First-principles data

Calculations on a sheet of Cu2VS4 (P-42m) (1 layer) with optB86b-vdW (remark: doubtful: it includes the strain energy of another functional's geometry) yield an E$_{form}$ of -0.50 eV atom⁻¹.